PBE0-D3(BJ) on r2SCAN+rVV10 geometries predicts that the reaction Si-O + HF → Si-F + H-O of one molecule with one Si-O bond in amorphous-phase La2Si2O7 (for one 1.61 Å Si–O bond chosen for a low-energy transition state, attacked Si bonded to 4 O, leaving O bonded to 1 Si and 2 La at 121° and 125° to that bond) (remark: not checked against measurements; a learned potential made the glass; other bonds change too; the search is unsure in glasses with a metal) has a ΔE(free molecule + empty glass → pre-reaction complex) of -0.48 eV.

rev-vdW-DF2 on r2SCAN+rVV10 geometries gives the reaction Al-O + CH3OH → Al-OCH3 + H-O of one molecule with one Al-O bond in amorphous-phase LaAlO3 (for one 1.72 Å Al–O bond chosen for a low-energy transition state, attacked Al bonded to 4 O, leaving O bonded to 1 Al and 2 La at 103° and 143° to that bond) (remark: not checked against measurements; a learned potential made the glass; other bonds change too; the search is unsure in glasses with a metal) a ΔE(free molecule + empty glass → pre-reaction complex) of 0.32 eV.